| compound | space group | theory | remark | electron effective mass [m_0] |
|---|---|---|---|---|
| KTl<sub>2</sub>TaO<sub>4</sub> | Cm | AK13 | - | 1.08 |
| Cd<sub>3</sub>In<sub>3</sub>P<sub>3</sub>SeS<sub>2</sub> | Cm | r²SCAN+D3(BJ)-ATM | - | 0.10 |
| ordered Ga<sub>0.25</sub>Al<sub>0.75</sub>P<sub>0.5</sub>Sb<sub>0.5</sub> | P-4m2 | WC | - | 0.39 |
| K<sub>5</sub>H<sub>4</sub>Cl | Immm | r²SCAN+D4 | - | 0.63 |
| Sr<sub>2</sub>AlVO<sub>6</sub> | Fm-3m | r2SCAN | doubtful | 1.33 |
| CsIBr6 | R-3m | r²SCAN+D3(BJ)-ATM | doubtful | 0.41 |
| YGa<sub>2</sub>AlN<sub>4</sub> | Pmm2 | TASK | - | 0.25 |
| RbKTe<sub>5</sub> | Cm | r2SCAN | - | 0.20 |
| Al<sub>2</sub>SSe<sub>2</sub> | Cm | PBEsol | - | 0.38 |
| BeZnGe<sub>2</sub>N<sub>4</sub> | I-4 | PBEsol | - | 0.25 |
| Ra<sub>3</sub>SrS<sub>4</sub> | Cmmm | mBJ | doubtful | 0.54 |
| BeMn<sub>3</sub>S<sub>4</sub> | Cm | HSE06 | doubtful | 1.43 |